Calculated properties

At the r²SCAN+SOC level, Ti_V in VW in Pm-3m (substituted fraction x = 1/16) shows a DOS within ~0.4 eV of EF of 0.927 states/eV per atom.

According to MS0, Hf4Zr2CN5 in C2/m has a DOS within ~0.4 eV of EF of 0.279 states/eV per atom.

At the r²SCAN level, Ti2Ir2In in P4/mbm shows a DOS within ~0.4 eV of EF of 0.608 states/eV per atom.

At the BEEF-vdW level, FeCo6Al5 in C2/m shows a DOS within ~0.4 eV of EF of 0.461 states/eV per atom, a spin polarization around the Fermi energy of 21.52 % and a largest local magnetic moment (spin contribution) of 2.758 μB.

At the LDA level, a neutral Zr-on-Au antisite in Zr4AuGa in P4/mcc (24-atom cell) shows a DOS within ~0.4 eV of EF of 1.197 states/eV per atom.

According to r²SCAN, a neutral Al vacancy (site 1 of 3) in CoPtNi3Al3 in P4mm (32-atom cell) has a DOS within ~0.4 eV of EF of 0.664 states/eV per atom.

At the r²SCAN level, V_Mg× in CaMg4Au2 in P4_2/mnm (28 atoms/cell) shows a DOS within ~0.4 eV of EF of 0.392 states/eV per atom.

According to optB88-vdW, Ga_In in Ca2Zn3In in Cm (substituted fraction x = 1/4) has a DOS within ~0.4 eV of EF of 0.480 states/eV per atom.

At the SCAN+rVV10 level, Li_Cu in CoNiCuAl2 in P3m1 (substituted fraction x = 1/6) shows a DOS within ~0.4 eV of EF of 0.564 states/eV per atom.

According to r²SCAN, Ta4FeZn in P4/mcc has a DOS within ~0.4 eV of EF of 0.976 states/eV per atom.

According to PBEsol, MgCoSn in P4/nmm has a DOS within ~0.4 eV of EF of 0.683 states/eV per atom, a spin polarization around the Fermi energy of 4.49 %, a GH of 23.63 GPa, an aggregate Young's modulus Y (VRH) of 64.09 GPa, an elastic modulus C11 of 126.6 GPa and an elastic modulus C12 of 23.84 GPa.

According to PBEsol, Bi_Y in AlB2-type YB2 (substituted fraction x = 1/8) has a DOS within ~0.4 eV of EF of 0.307 states/eV per atom.

At the r²SCAN level, Cd_Ga (next to 1 Ga, 5 Hf and 3 Zn) in Hf3ZnGa3 in C2/m (substituted fraction x = 1/18) shows a DOS within ~0.4 eV of EF of 0.463 states/eV per atom.

According to r²SCAN, a neutral Al vacancy in Hf3RhCo2Al3 in P31m (27-atom cell) has a DOS within ~0.4 eV of EF of 0.599 states/eV per atom.

According to HISS, ordered CaLaAg4Si3.5Ge0.5 in Imma (far configuration) has a DOS within ~0.4 eV of EF of 0.219 states/eV per atom.

At the r²SCAN level, Ni_Cu (3-fold site) in TiCu3O4 in Cm (substituted fraction x = 1/9) shows a DOS within ~0.4 eV of EF of 0.320 states/eV per atom, a spin polarization around the Fermi energy of -17.93 %, a M_tot per cell of 1.986 μB and a largest local magnetic moment (spin contribution) of 1.702 μB.